First-principles data

compound & space group & theory & result \\
\hline
Co1 Mn2 N1 Zn1 & P4/mmm & r2SCAN meta-GGA & reflectance at a wavelength of 450 nm 40 %; reflectance at a wavelength of 550 nm 45 %; reflectance at a wavelength of 633 nm 50 %; reflectance at a wavelength of 650 nm 51 % \\
Ba1 Cl6 Mn1 & C2/c & r2SCAN+U+rVV10 & effective density of states in the valence band at 300 K 7.5e+20 per cm³; VB1–VB2 splitting in the spin channel of the VBM 0.00 eV; separation of the valence-band edges of the two spin channels 0.01 eV \\
O8 Pd1 S2 Tl1 & P$\bar{1}$ & r2SCAN meta-GGA & absolute local spin moment on Pd including SOC 0.62 μ_B \\
PdRhTeO6 & P-31c & r2SCAN meta-GGA & formation energy from the elements -0.81 eV/atom \\